Within GGA-PBEsol, InTi2S (R3m) is found to have a lowest q = 0 optical phonon frequency ν_opt (minus sign if imaginary) of 90.38 cm^-1.
WCaRa2O6 (Fm-3m) was studied in PET-MAD-S 1.6 (machine-learned potential), where its lowest q = 0 optical phonon frequency ν_opt (minus sign if imaginary) equals -169.0 cm^-1.
CoFe2Mn3 (Cmm2) was studied in MEAM (force field), where its lowest q = 0 optical phonon frequency ν_opt (minus sign if imaginary) equals 41.61 cm^-1.
RuRhAlSi (F-43m) was studied in GGA-PBEsol, where its lowest q = 0 optical phonon frequency ν_opt (minus sign if imaginary) equals 213.3 cm^-1.
In2Sn7 (P-31m) was studied in GGA-PBEsol, where its lowest q = 0 optical phonon frequency ν_opt (minus sign if imaginary) equals 17.66 cm^-1.
Within MACE-MPA-0 (machine-learned potential), VTaNa2Se4 (P-6m2) is found to have a lowest q = 0 optical phonon frequency ν_opt (minus sign if imaginary) of 34.83 cm^-1.
IrHf2 (I4/mmm) was studied in MACE-MPA-0 (machine-learned potential), where its lowest q = 0 optical phonon frequency ν_opt (minus sign if imaginary) equals 93.95 cm^-1.
Al3CuNi (R3m) was studied in GGA-PBEsol, where its lowest q = 0 optical phonon frequency ν_opt (minus sign if imaginary) equals 88.99 cm^-1.